| crystal | symmetry | method | result |
|---|---|---|---|
| trigonal InAl2P2Bi | P3m1, No. 156 | r2SCAN | density ρ 4.600 g cm⁻³; average distance from each atom to its closest neighbor 2.460 Å; a-axis lattice constant 3.748 Å; c-axis length 13.05 Å; average distance from the Bi site to its 4 nearest neighbors 3.514 Å |
| monoclinic NbVAu2Al2 | C2/m, No. 12 | r2SCAN | density ρ 10.12 g cm⁻³; average distance from each atom to its closest neighbor 2.659 Å; mean separation ⟨d⟩ between niobium and its 14 closest neighbors 2.940 Å; mean separation ⟨d⟩ between vanadium and its 14 closest neighbors 2.899 Å |
| CdZrPbO5 | P-1 | r2SCAN | density ρ 7.330 g cm⁻³; average distance from each atom to its closest neighbor 2.102 Å; a-axis lattice constant 5.501 Å; lattice parameter b 6.292 Å; c-axis length 7.591 Å; average distance from the Cd site to its 6 nearest neighbors 2.346 Å |
| tetragonal Y4Ti4Si3Ge | I4mm, No. 107 | r2SCAN | density ρ 4.708 g cm⁻³; average distance from each atom to its closest neighbor 2.791 Å; a-axis lattice constant 5.721 Å; c-axis length 15.17 Å; mean separation ⟨d⟩ between germanium and its 9 closest neighbors 2.889 Å; mean separation ⟨d⟩ between silicon and its 9 closest neighbors 2.874 Å |
| AlB2As3 | Imm2 | r2SCAN | density ρ 4.585 g cm⁻³; average distance from each atom to its closest neighbor 2.141 Å; a-axis lattice constant 3.559 Å; lattice parameter b 10.79 Å; c-axis length 5.157 Å; average distance from the Al site to its 4 nearest neighbors 2.409 Å |
| tetragonal MgIr2Ga | P4/mmm, No. 123 | PBEsol | density ρ 14.24 g cm⁻³; average distance from each atom to its closest neighbor 2.627 Å; a-axis lattice constant 4.280 Å; c-axis length 3.046 Å; average distance from the Ir site to its 12 nearest neighbors 2.760 Å |
| tetragonal RbNaCdS2 | I-4m2, No. 119 | HSE06 | density ρ 3.480 g cm⁻³; average distance from each atom to its closest neighbor 2.859 Å; a-axis lattice constant 4.394 Å; c-axis length 14.09 Å; average distance from the Na site to its 4 nearest neighbors 2.643 Å |
| tetragonal Ag4Cu2Ga | I4/mmm, No. 139 | r2SCAN | density ρ 9.034 g cm⁻³; average distance from each atom to its closest neighbor 2.683 Å; a-axis lattice constant 5.730 Å; c-axis length 7.034 Å; average distance from the Ag site to its 10 nearest neighbors 2.756 Å |